According to PBEsol, N3NbTaZr (space group Amm2, orthorhombic) (under uniaxial strain of +1.5% in the [100] direction, other dimensions fixed) has a mean distance to the nearest neighbour of 2.200 Å, a shortest distance from Zr to its first shell of neighbours of 2.254 Å and a longest distance from Zr to its first shell of neighbours of 2.307 Å. According to PET-MAD-S 1.6+D3(BJ) (machine-learned potential), SSeW (space group P-3m1, trigonal) (under uniaxial strain of +1.2% in the [1-100] direction) has a lowest optical phonon at the zone centre (negative if imaginary) of 17.01 cm⁻¹. According to PBE+U, MnO4SnZn (space group Pnma, orthorhombic) has a largest spin moment on one atom of 4.620 μB. According to PBEsol, Al2LuO6Y (space group P-3m1, trigonal) has a mean electron effective mass of 0.38 m_e. According to PBE0@PBE, CsLiO6Ta2 (space group Amm2, orthorhombic) has a calculated band gap of 5.2 eV. At the SevenNet-l3i5 (machine-learned potential) level, CNbTa (space group P3m1, trigonal) shows a shear modulus (Hill average) of 89.33 GPa, a Young's modulus (Hill average) of 237.9 GPa, an elastic constant C11 of 352.4 GPa, an elastic constant C12 of 146.5 GPa, an elastic constant C13 of 176.1 GPa and an elastic constant C33 of 437.7 GPa. According to PBEsol, As4B3Ga (space group P3m1, trigonal) has a volume of 16 Å³/atom. At the PBE level, Co2NiSi6 (space group Immm, orthorhombic) (pressure: 8 GPa) shows a volume of 12 Å³/atom.